First-principles data

diamond cubic silicon, boron-vacancy complex, charge 0, spin 1/2, about Cs symmetry, nucleus: Si with 4 Si at 2.36 Å, 5.89 Å from the atom with the most spin by hybrid DFT (HSE06) (remark: the isotropic part lacks core polarization) → ²⁹Si HFC A_xx (principal value of smallest magnitude) -10.0 MHz, ²⁹Si A-tensor principal component of second-largest magnitude -10.5 MHz, ²⁹Si A-tensor eigenvalue of greatest magnitude -15.0 MHz
4H-silicon carbide, oxygen at an interstitial site paired with oxygen at an interstitial site, 4H polytype, charge +1, spin 1/2, about Cs symmetry, nucleus: Si with 1 O at 1.71 Å and 3 C at 1.84 to 1.86 Å, 2.53 Å from the atom with the most spin by hybrid DFT (HSE06) (remark: this charge is never the stable one; the isotropic part lacks core polarization) → ²⁹Si HFC A_xx (principal value of smallest magnitude) -29.1 MHz, ²⁹Si A-tensor principal component of second-largest magnitude -29.7 MHz, ²⁹Si A-tensor eigenvalue of greatest magnitude -32.1 MHz
β-Si3N4 (P63/m), interstitial C, charge -1, spin 1/2, about Cs symmetry, nucleus: Si with 3 N at 1.72 to 1.74 Å and 1 C at 1.85 Å, 2.52 Å from the atom with the most spin, mean of 2 alike by hybrid DFT (HSE06) (remark: the isotropic part lacks core polarization) → ²⁹Si HFC A_xx (principal value of smallest magnitude) -92.9 MHz, ²⁹Si A-tensor principal component of second-largest magnitude -93.7 MHz, ²⁹Si A-tensor eigenvalue of greatest magnitude -108 MHz
hafnium silicate (I41/amd, #141), hafnium-site vacancy, charge +2, spin 1, about C2 symmetry, nucleus: Si with 4 O at 1.60 to 1.70 Å, 1.7 Å from the atom with the most spin, mean of 2 alike by hybrid DFT (HSE06) (remark: the state is in doubt; the isotropic part lacks core polarization) → ²⁹Si HFC A_xx (principal value of smallest magnitude) 14.7 MHz, ²⁹Si A-tensor principal component of second-largest magnitude 16.1 MHz, ²⁹Si A-tensor eigenvalue of greatest magnitude 16.7 MHz
α-quartz SiO2 (P3221), Mg on Si's site next to interstitial F, charge -2, spin 1/2, about C1 symmetry, nucleus: Si with 4 O at 1.64 to 1.69 Å and 1 F at 1.77 Å, 1.67 Å from the atom with the most spin by hybrid DFT (HSE06) (remark: the isotropic part lacks core polarization) → ²⁹Si HFC A_xx (principal value of smallest magnitude) 34.0 MHz, ²⁹Si A-tensor principal component of second-largest magnitude 36.6 MHz, ²⁹Si A-tensor eigenvalue of greatest magnitude 37.2 MHz